First-principles data

At the rev-vdW-DF2//r²SCAN+rVV10 level, the reaction MeSO3H → CH3O3S* + H* (by C-H scission; MeSO3H = methanesulfonic acid) on bare (0001) face of ruthenium (slab cell with a surface area of 1.01 nm²) (remark: r2SCAN+rVV10 missed its lab check on barriers) shows a transition-state energy (relative to the separated reactants) of -0.23 eV. At the transition-state theory on r²SCAN+rVV10 level, the reaction Si(OH)(OtBu)3 → C12H27O4Si* + H* (by O-H scission; Si(OH)(OtBu)3 = tris(tert-butoxy)(hydroxy)silane) at a full inhibitor layer of (dimethylamino)trimethylsilane (bound by SiMe3(NMe2) + H* → SiC3H9* + C2H7N; 2.8 per nm²), less one molecule per cell, on a-SiO$_2$ slab with 4.1 surface OH per nm² (1.45 nm² supercell, gas pressure 10 Pa) (remark: not checked against measurements; one patch of a glass that a learned potential made; the slab has a lower form; with estimated vibrations) shows a log10 of the prefactor of the reaction from the adsorbed state in s⁻¹ (250 °C) of 12.0 and a log10 of the rate constant of the reaction from the adsorbed state in s⁻¹ (250 °C) of -3.3. According to transition-state theory on r²SCAN+rVV10, the reaction O-H* + Mo(NtBu)2(NMe2)2 → O-Mo(NtBu)(NHtBu)(NMe2)2* (Mo(NtBu)2(NMe2)2 = bis(tert-butylimido)bis(dimethylamido)molybdenum) on a-HfO$_2$ slab with 6.7 surface OH per nm² (2.39 nm² supercell, gas pressure 10 Pa) (remark: this method missed its lab check on sticking probabilities; one patch of a glass that a learned potential made; the product can fall back, so it assumes a further step that takes 1 s; with estimated vibrations) has a log10 of the net rate per site in s⁻¹, ignoring competing reactions (150 °C) of 4.1, a log10 of the net rate per site in s⁻¹, ignoring competing reactions (250 °C) of 0.6, a log10 of the net rate per site in s⁻¹, ignoring competing reactions (350 °C) of -2.7 and a log10 of the net rate per site in s⁻¹, ignoring competing reactions (450 °C) of -5.1. At the r²SCAN+rVV10 level, (cyclopentadienyl)tris(dimethylamido)hafnium adsorbed on a full inhibitor layer of butyltrihydroxysilane (bound by Si(nBu)(OH)3 → SiC4H11O3* + ½ H2; 5.4 per nm²) on bare (111) face of copper (slab cell with a surface area of 1.48 nm²) (remark: not checked against measurements; the reference layer relaxed to a lower form) shows a molecular adsorption energy (negative if bound) of -0.58 eV. At the optB88-vdW//r²SCAN+rVV10 level, the reaction [C6H6N]* + RuCpEt(CO)2 → [C6H6N]Ru(C5H5)Et(CO)* + CO (RuCpEt(CO)2 = dicarbonyl(cyclopentadienyl)(ethyl)ruthenium) at a full inhibitor layer of aniline (bound by aniline → C6H6N* + ½ H2; 4.5 per nm²), less one molecule per cell, on TiN (100), bare (slab cell with a surface area of 1.78 nm²) (remark: not checked against measurements; from a constrained structure, not a true saddle) shows a transition-state energy (relative to the separated reactants) of 2.36 eV and an activation barrier (from the adsorbed state) of 3.36 eV. At the rev-vdW-DF2//r²SCAN+rVV10 level, the reaction AlEt3 → C6H14Al* + H* (by C-H scission; AlEt3 = triethylaluminium) at a full inhibitor layer of aniline (bound by aniline → C6H6N* + ½ H2; 2.7 per nm²) on bare (110) face of tungsten (slab cell with a surface area of 1.48 nm²) (remark: not checked against measurements; the inhibitors move aside, over an unknown barrier) shows a reaction energy (from the separated reactants to the adsorbed products) of -0.66 eV.